Simulation summary

orthorhombic Fe₃Pt₄Ga in No. 47 by HSE06 (remark: doubtful: it includes the strain energy of another functional's geometry) => formation energy per atom -0.6 eV per atom